Calculated properties

single hafnium atom adsorbed on the Hf/Si-terminated (001) facet of HfSi2 in the C49 structure, unreconstructed surface | r2SCAN meta-GGA (remark: not checked against measurements; its lowest form is Hf on Si's site plus Si adatom; a lower path may exist; uses lower magnetic states in which it wasn't relaxed; this ideal face wouldn't be stable in equilibrium) | effective attempt frequency ν* (Vineyard) for migration across [100] 5.9 THz | TS imaginary frequency, magnitude, across [100] 1.8 THz
Ni adatom on CsCl-structured NiAl(211) with mixed Al–Ni termination, unreconstructed surface | r2SCAN meta-GGA (remark: not checked against measurements; its lowest form is Ni on Al's site plus Al adatom; uses lower magnetic states in which it wasn't relaxed) | effective attempt frequency ν* (Vineyard) for migration across [01-1] 4.0 THz | TS imaginary frequency, magnitude, across [01-1] 2.8 THz
Si adatom on Fe2P-structured Pd2Si(10-10) with mixed Pd–Si termination, ideal bulk truncation, energetically most favorable termination | r2SCAN meta-GGA (remark: not checked against measurements; the vibrations may not be converged with the k-points; the crystal distorts easily, so it may depend on the cell; may be far off, as the crystal is nearly unstable) | effective attempt frequency ν* (Vineyard) for migration across [001] 18 THz
the Si adatom on Ca/Si-terminated CrB-type CaSi(001), ideal cut | r2SCAN meta-GGA (remark: not checked against measurements; a lower path may exist; uses lower magnetic states in which it wasn't relaxed; this ideal face wouldn't be stable in equilibrium) | effective attempt frequency ν* (Vineyard) for migration across [100] 23 THz | TS imaginary frequency, magnitude, across [100] 3.3 THz
the Rh adatom on Al/Rh-terminated CsCl-type RhAl(211), ideal cut | r2SCAN meta-GGA (remark: not checked against measurements; a lower path may exist; uses lower magnetic states in which it wasn't relaxed; this ideal face wouldn't be stable in equilibrium) | effective attempt frequency ν* (Vineyard) for migration across [01-1] 79 THz | TS imaginary frequency, magnitude, across [01-1] 1.8 THz
Zr adatom on the Si/Zr-terminated C49-ZrSi2(001) surface, unreconstructed surface | r2SCAN meta-GGA (remark: not checked against measurements; its lowest form is Zr on Si's site plus Si adatom; a lower path may exist; uses lower magnetic states in which it wasn't relaxed; this ideal face wouldn't be stable in equilibrium) | Vineyard attempt frequency along [100] 2.1 THz | imaginary frequency of the transition state for diffusion along [100] (absolute value) 2.9 THz
extra Si atom adsorbed on the terminating Si layer of CuAl2-type Ta2Si(211), unreconstructed surface | r2SCAN meta-GGA (remark: not checked against measurements; another, rearranged cut of this plane is lower; this ideal face wouldn't be stable in equilibrium) | effective attempt frequency ν* (Vineyard) for migration across [-111] 33 THz | TS imaginary frequency, magnitude, across [-111] 2.6 THz
Si-site vacancy at the Si-terminated surface of the MnP-type NiSi(101) slab, most stable rearrangement of the surface atoms found with 1×1 periodicity | r2SCAN meta-GGA (remark: not checked against measurements; this form of the face wouldn't be stable in equilibrium) | Vineyard attempt frequency along [010] 1.1 THz | imaginary frequency of the transition state for diffusion along [010] (absolute value) 2.3 THz
Si adatom on Si/Ti-terminated C54 TiSi2(100), ideal cut, with a the shortest axis and c the longest | r2SCAN meta-GGA (remark: not checked against measurements; a lower path may exist; this ideal face wouldn't be stable in equilibrium; the path runs obliquely to this direction) | Vineyard attempt frequency along [0-11] 33 THz | imaginary frequency of the transition state for diffusion along [0-11] (absolute value) 1.9 THz
Al vacancy on Al-terminated fluorite AuAl2(111), ideal bulk truncation, energetically most favorable termination | r2SCAN meta-GGA (remark: not checked against measurements; this ideal face wouldn't be stable in equilibrium) | frequency factor from Vineyard theory 33 THz | magnitude of the imaginary frequency along the reaction coordinate at the barrier top 1.0 THz
extra Al atom adsorbed on the terminating Al layer of Os2Al3-type Ru2Al3(001), ideal bulk truncation, energetically most favorable termination | r2SCAN meta-GGA (remark: not checked against measurements; uses lower magnetic states in which it wasn't relaxed) | frequency factor from Vineyard theory 0.76 THz | magnitude of the imaginary frequency along the reaction coordinate at the barrier top 0.4 THz
V_Pd on PdSi(001) (MnP prototype, Si termination), ideal bulk truncation, energetically most favorable termination | r2SCAN meta-GGA (remark: not checked against measurements; its lowest form is Si vacancy plus Pd vacancy plus Si adatom; a lower path may exist; a lower form of the defect may exist; may depend on the cell's size; this ideal face wouldn't be stable in equilibrium) | Vineyard attempt frequency along [010] 250 THz | imaginary frequency of the transition state for diffusion along [010] (absolute value) 1.0 THz
Al vacancy on Al/Cu-terminated θ-CuAl2(101), most stable rearrangement of the surface atoms found with 1×1 periodicity | r2SCAN meta-GGA (remark: not checked against measurements; its lowest form is Al vacancy plus Al on Cu's site plus Cu on Al's site; this form of the face wouldn't be stable in equilibrium; the path runs obliquely to this direction) | Vineyard attempt frequency along [-1-11] 51 THz | imaginary frequency of the transition state for diffusion along [-1-11] (absolute value) 2.8 THz
Al vacancy in the (331) surface of fcc Al, unreconstructed surface | r2SCAN meta-GGA (remark: not checked against measurements) | effective attempt frequency ν* (Vineyard) for migration across [-110] 53 THz | TS imaginary frequency, magnitude, across [-110] 2.0 THz
adatom of ruthenium on the Ru–Si-terminated (110) facet of RuSi in the CsCl structure, unreconstructed surface | r2SCAN meta-GGA (remark: not checked against measurements; its lowest form is Ru on Si's site plus Si adatom; uses lower magnetic states in which it wasn't relaxed) | effective attempt frequency ν* (Vineyard) for migration across [001] 0.80 THz | TS imaginary frequency, magnitude, across [001] 1.4 THz
V_Si on the Lu/Si-terminated (001) surface of CrB-type LuSi, unreconstructed surface | r2SCAN meta-GGA (remark: not checked against measurements; may include the magnetism of the slab's underside; uses lower magnetic states in which it wasn't relaxed; this ideal face wouldn't be stable in equilibrium) | Vineyard attempt frequency along [100] 32 THz | imaginary frequency of the transition state for diffusion along [100] (absolute value) 2.2 THz